Computed values

Li2MnO4Ti in Imma, orthorhombic, ion: Li, by: vacancy, directions: 3 | a learned potential (on structures that it relaxed and DFT didn't) | ML-potential V_Li diffusion barrier E_mig for transport in all three directions 0.20 eV
ordered In2Se2.5S0.5 in C2/m, monoclinic, (100)-oriented surface | r2SCAN+rVV10 | ionization potential (IP) 5.29 eV
O5TaV in Pnma, orthorhombic, (100)-oriented surface | r2SCAN+rVV10 | E_surf 0.63 J/m2
In2NiYb in Cmcm, orthorhombic | PBEsol | net magnetic moment μ 0.00 μ_B/atom
PdAlO4 in Cmmm | r2SCAN | maximum on-site magnetic moment 0.18 Bohr magnetons | magnetization 0.17 T | absolute value of the spin polarization at EF 62 % | lowest energy among non-FM spin configurations, referenced to FM 5 meV per magnetic atom
LiNbO2 in P63/mmc | HSE06 | calculated energy band gap 2.44 eV
Se3Y2 in Fddd, orthorhombic, (010)-oriented surface | learned potential, on a structure that it relaxed and DFT didn't | O adsorption energy from a machine-learned potential (geometry optimized with that potential, not DFT) 0.91 eV | S adsorption energy from a machine-learned potential (geometry optimized with that potential, not DFT) -0.19 eV | oxygen adsorption energy minus sulfur adsorption energy from a machine-learning force field (MLFF), on an MLFF-optimised structure not optimised by DFT 1.11 eV
C5Ca2Ta4 in P-3m1, trigonal, (0001)-oriented surface | r2SCAN | E_surf 0.68 J/m2